Crystal, Symmetry, System, Functional, Result, observed
orthorhombic K2SiN2, "Ibam, #72", "temperature: 300, mass of: K, mass: 220.0", "Boltzmann equation in r²SCAN, with K's mass set to 220", "average lattice thermal conductivity at 300 K (BTE, r2SCAN) with the atomic mass of one element changed 10.45 W m⁻¹ K⁻¹; largest principal value of the r2SCAN BTE lattice thermal conductivity tensor at 300 K with the mass of one element artificially altered 29.95 W m⁻¹ K⁻¹; lattice thermal conductivity along the least conductive direction at 300 K (BTE, r2SCAN, one element's atomic mass modified) 0.61 W m⁻¹ K⁻¹; lattice thermal conductivity anisotropy κ_max/κ_min at 300 K with one element's mass changed (BTE, r2SCAN) 48.79; isotopically pure average lattice thermal conductivity at 300 K (r2SCAN, BTE, one element's mass changed) 11.16 W m⁻¹ K⁻¹; mean phonon Γ/ω at 300 K (r2SCAN BTE, atomic mass of one species altered) 2.60 %", -
BaSe3, P-421m, -, vdW-DF-cx, theoretical density 5.72 g/cm3; energy above the convex hull of competing phases -48 meV/atom, "density = 5.52 g/cm³ (BaS3 type, X-ray powder diffraction)"